Simulation summary

crystal & space group & functional & E_f [eV atom⁻¹] \\
\hline
La3TeS2 & P-3m1 & r²SCAN+SOC & -2.23 \\